Computed values

Q: What does LDA give for monoclinic (P21/c) ZrO2 with In on 6.25% of the cation sites and compensating vacancies on 1.56% of the O sites (clamped to the polar phase's (001) plane at +2% biaxial strain, in its own lowest orientation, one quasi-random Zr30In2O63 cell) (remark: not checked against measurements)?
A: The mean static dielectric constant at fixed strain is 19.0, the static permittivity normal to the film at fixed strain, with its long axis in the film's plane and its twofold axis in the film's plane is 21.4, the average ion-clamped dielectric constant ε∞ is 5.21, the smallest principal value of εr^S (static) is 16.0, the intermediate principal static κ at fixed strain is 19.5 and the largest principal static dielectric constant at fixed strain is 21.5.